## dissociative ionization of gas-phase GeH3I by electron impact to give GeH2I⁺ + H + 2e⁻
CCSD(T)//ωB97X-D3(BJ) results
remark: not checked against measurements
thermochemical threshold at 0 K: 11.14 eV

## low-density a-InGaZnO4 (ρ = 5.53 g/cm³), metal atom (of those within 4 Å) whose 1s level changes most at interstitial H (charge +1)
LAK ΔSCF on r²SCAN geometries results
remark: not checked against measurements; a learned potential made the glass; without the cell's charged background, about 0.2 eV higher per unit of positive charge; some sites include a lasting rearrangement of the glass
Ga 2p XPS binding-energy shift from the element's average in the defect-free film (mean over 10 Ga-occupied sites): 0.27 eV
Ga 2p XPS binding-energy shift from the element's average in the defect-free film (lowest of 10 sites occupied by Ga): -0.10 eV
Ga 2p core-level binding energy shift relative to the Ga average in the defect-free film (maximum over 10 sites where the atom is Ga): 0.72 eV
In 3d XPS binding-energy shift from the element's average in the defect-free film (mean over 11 In-occupied sites): 0.23 eV
In 3d XPS binding-energy shift from the element's average in the defect-free film (lowest of 11 sites occupied by In): -0.30 eV
In 3d core-level binding energy shift relative to the In average in the defect-free film (maximum over 11 sites where the atom is In): 0.72 eV

## gas-phase dissociation CuCl(NCMe)⁻ → Cu(NCMe) + Cl⁻, NCMe: acetonitrile
ωB97M-V//ωB97X-D3(BJ) results
remark: not checked against measurements
dissociation energy at 0 K: 1.94 eV

## 3C polytype of SiC (F-43m) in which bismuth substitutes for 0.926% of the silicon atoms (4.5×10²⁰ dopants per cm³), periodic neutral impurities, r2SCAN lattice of the undoped host, spin-orbit coupling neglected
r2SCAN results
remark: not checked against measurements
E_F − E_C (undoped host with the same number of electrons in jellium): 0.305 eV

## rearranged form of bare β-Ga2O3(010), after replacing 5.1 O per nm² by S, surface unit cell of 1.37 nm²
RPBE//r²SCAN+rVV10 results
shift of the vacuum level from the unmodified surface, relative to the potential deep in the slab: 0.16 eV

## α-quartz SiO2 in P3221, S–C defect pair (S_O–C_Si), charge 0, C1 symmetry, local vibrational mode: the 3rd highest of 3, in a phonon gap
PBEsol at r²SCAN's lattice results
remark: its lab check passed, but had no case like this; may lie within the host's longitudinal optical band
wave number within the harmonic approximation: 876 cm⁻¹

## pseudomorphic Hf on clean Ti-terminated TiN(111)
r²SCAN+rVV10 results
remark: this method missed its lab check on wetting; the slab's magnetism may be an artefact
layer 1 addition energy per atom, relative to the equilibrium bulk metal (negative: wets): -0.03 eV
ΔE per atom for adding monolayer 2 from unstrained bulk metal: 0.16 eV
ΔE per atom for adding monolayer 3 from unstrained bulk metal: 0.17 eV
change in surface energy on adding the first monolayer, relative to the bulk metal: -0.07 J/m2
adsorption energy per atom of the first monolayer, free-atom reference (positive = exothermic): 6.72 eV

## amorphous Al2O3 film surface with an areal OH density of 7.2/nm², reaction O-H* + AlMe3 → O-AlMe2* + CH4 (AlMe3 = trimethylaluminium) at a full inhibitor layer of (dimethylamino)trimethylsilane (bound by SiMe3(NMe2) + H* → SiC3H9* + C2H7N; 2.7 per nm²), less one molecule per cell,, 1.11 nm² periodic slab, gas held at 10 Pa
transition-state theory on r²SCAN+rVV10 results
remark: not checked against measurements; one patch of a glass that a learned potential made; the slab has a lower form; with estimated vibrations
Arrhenius activation energy of the reaction from the adsorbed state at 250 °C: 0.16 eV
lg(A/s⁻¹) for the forward reaction of the adsorbed reactant, T = 250 °C: 13.1
decadic logarithm of the rate coefficient in s⁻¹ for reaction out of the adsorbed state at 250 °C: 11.5
log10 of the reverse rate constant in s⁻¹ at 250 °C: -7.0
k_B T² d ln k_des/dT for the gaseous product at 250 °C: 0.13 eV
log₁₀ of the Arrhenius prefactor for desorption of the gaseous reaction product, in s⁻¹, at 250 °C: 13.1

## Cl-terminated Ge(001)-(2×1), reaction H(g) + Cl* → HCl(g) (abstraction by a radical) at a surface Ge atom, surface cell area 2.56 nm²
rev-vdW-DF2//r²SCAN+rVV10 results
remark: not checked against measurements
adsorption energy prior to reaction, negative for binding: -0.07 eV
E(separated products) − E(separated reactants): -1.12 eV
energy change from separated reactants to products still adsorbed on the surface: -1.38 eV
product desorption energy: 0.26 eV

## a-InGaZnO (In:Ga:Zn = 1:3:2), O atom (bonded to 1 In, 1 Ga and 1 Zn; to 2 In, 1 Ga and 1 Zn without the defect; 1.43 Å from the defect) at interstitial H (charge -1; as a hydroxyl; nearest metals Ga at 2.4 Å, Ga at 2.4 Å, In at 2.6 Å, In at 2.6 Å and Ga at 3.0 Å)
HSE06 on r²SCAN geometries results
remark: such values missed their lab check; a learned potential made the glass; it may ionize in a larger cell; metals trap two of the electrons, and in HSE06 such forms are almost never as stable as charge +1
¹⁷O QCC (C_Q): -2.06 MHz

## single Cu adatom on a monolayer of Cu adopting the in-plane lattice of Mo(110)
transition-state theory on PBEsol with r²SCAN+rVV10's prefactor results
remark: not checked against measurements; it's partly embedded in the top layer; the added element's arrangement is assumed
hopping rate per path in the easiest direction at 25 °C: 280000 s⁻¹
hopping rate per path in the easiest direction at 100 °C: 7.9e+06 s⁻¹
hopping rate per path in the easiest direction at 250 °C: 3.6e+08 s⁻¹
hopping rate per path in the easiest direction at 400 °C: 2.9e+09 s⁻¹

## the gas-phase ion-pair formation e⁻ + CuMe2 → CuMe⁺ + CH3⁻ + e⁻
r²SCAN-D4//ωB97X-D3(BJ) results
remark: not checked against measurements
thermochemical threshold at 0 K: 10.17 eV

## otherwise clean Si(001)-2×1, with its top layer of Ge, reaction SiCl2* → SiCl* + Cl* (decomposition of an adsorbed fragment; the group's Cl moves to a surface Ge atom that is two bonds from its site) bridging the two atoms of one dimer (Ge and Ge), 2.36 nm² cell
transition-state theory on rev-vdW-DF2//r²SCAN+rVV10 results
remark: r2SCAN+rVV10 missed its lab check on barriers
log10 of the rate constant in s⁻¹ at 400 °C: 7.3
log10 of the rate constant in s⁻¹ at 600 °C: 8.5
log10 of the rate constant in s⁻¹ at 800 °C: 9.2
log10 of the rate constant in s⁻¹ at 1000 °C: 9.8

## Si-I, Zn–C defect pair (Zn_Si–C_Si), charge 0, spin 1, about C3v symmetry, nucleus: Si with 4 Si at 2.36 Å, 5.95 Å from the atom with the most spin, mean of 6 alike
PBEsol on HSE06 geometries results
net unpaired spin inside the atomic Voronoi polyhedron: 0.016 electrons

## defect complex of an oxygen vacancy and an added nitrogen atom near the a-Al2O3/a-In3GaZn2O8 heterointerface, in the amorphous In3GaZn2O8, 2.6 Å away from interface 1
HSE06 results
remark: one site in one model; includes a wider rearrangement of the stack; this method missed its lab check
thermodynamic transition level ε(+3/+2) relative to the valence band maximum of amorphous In3GaZn2O8: 1.23 eV

## zinc-doped TiO2 anatase (1 Zn in place of titanium and 1 vacant oxygen site in 16 formula units), lowest-energy config. found, stress = 0, SG Pm, ideal anatase axes a ≤ b
LDA results
remark: not checked against measurements
lattice parameter a: 3.714 Å
unit-cell edge length b: 3.771 Å
c: 9.647 Å
V/f.u.: 33.78 Å^3
maximum angular distortion of the unit cell from 90°: 0.4 °

## amorphous In-Ga-Zn oxide (In:Ga:Zn = 2:3:1), Ga atom (bonded to 4 O; 3.74 Å from the defect) at an O vacancy holding one H (charge -1; as H on metal; the missing O was bonded to 2 In and 1 Ga; nearest metals Ga at 1.8 Å, In at 2.2 Å, In at 2.2 Å, Ga at 3.4 Å and In at 3.5 Å)
r2SCAN results
remark: not checked against measurements; a learned potential made the glass; it may ionize in a larger cell; metals trap two of the electrons, and in HSE06 such forms are almost never as stable as charge +1; includes a lasting rearrangement of the glass; without the cell's charged background, about 0.2 eV higher per unit of positive charge; with the core hole its sign may differ
initial-state gallium 1s core-electron binding energy minus its mean value in the film without defects: 0.17 eV
change in the atom's initial-state Ga 1s binding energy on introducing the defect: -0.02 eV

## two-atom system of uncharged Ne and S in free space, lowest state found, E(AB) − E(A) − E(B)
scalar-relativistic PBE0 results
remark: not checked against measurements
interaction potential at an internuclear distance of 0.35 Å: 1054.9 eV
interaction potential at an internuclear distance of 0.4 Å: 767.2 eV
interaction potential at an internuclear distance of 0.45 Å: 580.7 eV
interaction potential at an internuclear distance of 0.5 Å: 452.5 eV
interaction potential at an internuclear distance of 0.6 Å: 263.8 eV
interaction potential at an internuclear distance of 0.7 Å: 149.8 eV

## otherwise H-passivated 4H-SiC(000-1) surface with bilayer-high steps, reaction BH3(g) → BH2* + H* (dissociative adsorption; BH2 goes to the C atom and H to the Si atom) at an atom of a step's edge and a top atom bonded to it (bare Si and bare C), surface cell area 2.62 nm²
ωB97M-V//r²SCAN+rVV10 results
remark: r2SCAN+rVV10 missed its lab check on barriers
activation barrier relative to the adsorbed state: 0.05 eV
transition-state energy relative to the separated reactants: -1.98 eV
reverse activation barrier E_a(rev): 1.44 eV

## amorphous In-Zn mixed oxide with a molar In-to-Zn ratio of 1:1, 12 O atoms (those within 4 Å of the defect) at an O vacancy (charge 0; the missing O was bonded to 3 In and 1 Zn; nearest metals Zn at 1.8 Å, In at 2.0 Å, In at 2.5 Å, In at 2.7 Å and Zn at 2.8 Å)
r2SCAN results
remark: not checked against measurements; a learned potential made the glass
mean initial-state O 1s core-level shift (CLS) in binding energy vs. the same atoms without the defect: 0.03 eV

## electron-impact ion-pair formation from gas-phase Ru(CO)3 producing Ru(CO)2⁻ and CO⁺
CCSD(T)//ωB97X-D3(BJ) results
remark: not checked against measurements
thermochemical threshold at 0 K: 14.24 eV

## elementary step CH2CC* + O* → CHCC* + OH* on Ru(0001)
rev-vdW-DF2 results
remark: not checked against measurements
reaction energy E_rxn, non-interacting separate adsorbates: 0.72 eV

## Si3N4(0001) (β phase, NH2: 6.0 nm⁻², NH: 6.0 nm⁻²), Si atom (in Cl4H2NSi2; bonded to 3 Cl and Si) of the adsorbed product of the step N-Si(SiCl3)Cl2* + NH3 → N-Si(SiCl3)Cl(NH2)* + HCl (earlier: Si2Cl6 binds at N-H and loses Cl as HCl; SiCl3 = trichlorosilyl), 0.67 nm⁻² coverage
r²SCAN on r²SCAN+rVV10 geometries results
remark: the product may have lower forms
Bader charge on Si in the ground state: 1.81 e
Bader atomic charge q(Si) in the core-hole final state, hole charge counted: 1.31 e
ΔN_Bader of the adsorbate (core-hole state minus ground state, overestimates charge transfer): 0.13

## cubic Y2O3 in Ia-3, H–F defect pair (H_i–F_O), charge state 0
r2SCAN results
average net Bader charge of 2 oxygen atoms at a distance of 5.6 Å from the defect centre: -1.46 e
Bader effective charge of an individual O atom at a distance of 6.0 Å from the defect center: -1.46 e

## clean Co(0001), bis(cyclopentadienyl)cobalt adsorbed on a full inhibitor layer of acetylacetone (enol) (bound by Hacac → C5H7O2* + ½ H2; 2.7 per nm²), 1.47 nm² surface unit cell
transition-state theory on r²SCAN+rVV10 results
remark: not checked against measurements; with estimated vibrations
Arrhenius E_des for intact molecular desorption at 250 °C: 0.51 eV
log10(A_des / s⁻¹) for molecular desorption at 250 °C: 16.5
log10(k_des/s⁻¹) for molecular desorption at 150 °C: 10.3
log10(k_des/s⁻¹) for molecular desorption at 250 °C: 11.5
log10(k_des/s⁻¹) for molecular desorption at 350 °C: 12.3

## polar orthorhombic HfO2 (space group 29) with a cation-site Ti fraction of 12.5%, (001) film, ε_xx = ε_yy = 0%, single SQS cell (Hf28Ti4O64)
r2SCAN results
remark: not checked against measurements
mean static dielectric constant at fixed strain: 27.1
out-of-plane static relative permittivity of the film, strain-clamped: 29.2
mean electronic dielectric constant: 4.97
static k value along the long a-axis at fixed strain: 22.3
constant-strain static dielectric constant, b-axis component: 29.7
static dielectric tensor component ε_33 at fixed strain, with 3 along the polar axis c: 29.2

## Ir/1H-WSe2 free-standing monolayer with one Se2 double vacancy, both Se atoms of a column removed (one Ir atom)
rev-vdW-DF2 on r²SCAN+rVV10 geometries results
remark: not checked against measurements; leaving the opening costs more
penetration barrier through the sheet from the landing site: 0.80 eV

## MoSi2 in I4/mmm, C11b structure, equibiaxial tension in the (110) plane, out-of-plane stress relaxed
r2SCAN results
remark: past the first instability in r2SCAN
minimum phonon frequency over q-points commensurate with a small supercell at a biaxial strain of 10% (excluding acoustic modes at Γ, imaginary given as negative): -2.98 THz
minimum phonon frequency over q-points commensurate with a small supercell at a biaxial strain of 12% (excluding acoustic modes at Γ, imaginary given as negative): -4.32 THz

## amorphous In-Ga-Zn oxide (In:Ga:Zn = 1:1:2), O atom (neighbours Ga at 1.87 Å (which has 3 O), Zn at 1.90 Å (3 O), In at 2.11 Å (5 O); 2.89 Å from the defect) at an O vacancy (charge +1; the missing O was bonded to 2 In, 1 Ga and 1 Zn; nearest metals Ga at 1.9 Å, In at 2.1 Å, Zn at 2.5 Å, In at 2.7 Å and Ga at 3.0 Å)
LAK on r²SCAN geometries results
remark: not checked against measurements; a learned potential made the glass; this form is never the stable one in HSE06
isotropic ¹⁷O hyperfine constant a_iso: -52.6 MHz
principal value of A(¹⁷O) with the smallest magnitude: -44.9 MHz
intermediate-magnitude ¹⁷O A-tensor principal component: -44.9 MHz
principal ¹⁷O hyperfine coupling constant of largest magnitude: -68.1 MHz

## monoclinic P21/c ZrO2 with 3.12% anion-site N doping and 1.56% of O sites vacant for charge compensation, lattice-matched to the (111) plane of the polar phase at -2% biaxial strain, in its own lowest-energy orientation, Zr32O61N2 supercell
HSE06 on r²SCAN+rVV10 geometries results
remark: not checked against measurements; the monoclinic phase is strongly distorted
calculated band gap (counting any defect levels): 4.64 eV

## SiMe2(NMe2)2 adsorbed on hydroxylated anatase TiO2(001), with 4.7 terminal OH per nm², adsorbed without dissociation, 0.78/nm²
r²SCAN+rVV10 results
remark: not checked against measurements; the real surface's reconstruction is left out; at best metastable, as a reacted form is lower in r2SCAN+rVV10
adsorption energy (negative if bound): -0.97 eV

## an SnS-type monolayer of GeSe, at +4% strain along the zigzag axis with the other axis held, uniform polarization reversal at fixed lattice
LDA results
remark: not checked against measurements; rough
barrier out of a deeper well on the path: 13 meV per 4-atom cell